| Formula | System | Method | Calculated band gap [eV] |
|---|---|---|---|
| tantalum molybdenum boride (TaMoB) | film, in (001) orientation,, roughly 8 angstroms thick, using the ordered phase's crystallographic axes, outermost molybdenum atoms replaced by rhenium | HSE06 | 0.00 |